crystal; system; theory; remark; shortest bond from adsorbate Pt to surface Ta [Å]; largest Pt-C bond length change upon adsorption [Å]; largest Δr(C–C) upon adsorption [Å]; largest C-H bond length change upon adsorption [Å]
Pt(MeCp)Me3 adsorbed on bare θ-TaN(0001), ending in Ta; coverage 1.12 per nm², intact; r²SCAN+rVV10; "partly dissociated, with a bond stretched by over 18%; the surface is metastable, as it has a lower form; at best metastable, as a reacted form is lower in r2SCAN+rVV10"; 2.55; 2.377; 0.146; 0.060